DFT results

Formula  Space group  Theory  Mass per unit volume [g/cm^3]  Mean NN distance [angstrom]  a-axis lattice constant [angstrom]  b lattice parameter [angstrom]  Cell parameter along the c axis [angstrom]  Conventional unit cell angle β [deg]
MgPbSe₄SnZn  P2/m  r²SCAN  6.337  2.805  7.030  4.042  7.143  109.2